GeSiO4 (P-421m) (+2% biaxial strain in the (001) plane, other dimensions held) was studied in rigid-ion Morse (force field), where its energy relative to the unstrained cell equals 12.17 meV/atom and its mean in-plane stress, positive in tension equals 10.25 GPa. Within HSE06@PBE, ordered Hf0.8Zr0.2S0.4Se1.6 (P-3m1) (at 1.5 GPa) is found to have a computed smallest direct gap of 2.046 eV. AlBP2 (R3m) was studied in SevenNet-l3i5 (machine-learned potential), where its volume equals 15.6 Å³ per atom. InGa2Al3N6 (Cm) (+3% uniaxial strain along [100]) was studied in DFT-PBEsol, where its longest distance from Ga to its first shell of neighbours equals 1.993 Å and its mean transverse strain equals -0.746 %. Within DFT-PBEsol, PtPd2NiSi4 (Pm) (at 6 GPa) is found to have a density of states within about 0.2 eV of the Fermi level of 0.252 states/eV per atom. ordered Rb0.5K0.5LaTe2 (C2/m) (+0.5% uniaxial strain along [001]) was studied in MACE-MPA-0 (machine-learned potential), where its volume equals 41.1 Å³ per atom. Within MACE-MPA-0 (machine-learned potential), Fe2CoNi (P4/mmm) is found to have a shear modulus (Hill average) of 59.95 GPa, a Young's modulus (Hill average) of 162.0 GPa, an elastic constant C11 of 208.2 GPa, an elastic constant C12 of 182.8 GPa, an elastic constant C13 of 162.4 GPa and an elastic constant C33 of 205.2 GPa. ordered Zr0.2Ti0.8N (C2/m) (-3% uniaxial strain along [010]) was studied in DFT-PBEsol, where its volume equals 9.7 Å³ per atom. ordered AgInSe0.5Te1.5 (Pm) (Pm order with 58% unlike pairs) was studied in PBE+D3(BJ) (remark: doubtful: so small a gap may close between the k-points), where its computed band gap equals 0.02 eV. ordered Ba0.5Sr0.5TiO3 (R3m) (-3% biaxial strain in the (0001) plane) was studied in DFT-PBE, where its volume equals 12.3 Å³ per atom. Within r2SCAN+rVV10, Pt3Ni4Ge3Si (P3m1) (+1.6% biaxial strain in the (0001) plane, other dimensions held) is found to have a density of states within about 0.4 eV of the Fermi level of 0.432 states/eV per atom. Within DFT-PBEsol, CuIn2O4 (Fd-3m) is found to have a density of 6.703 g/cm³, a mean distance to the nearest neighbour of 2.059 Å, a lattice constant a of 8.912 Å and a mean distance from the Cu site to its 4 nearest neighbours of 2.010 Å.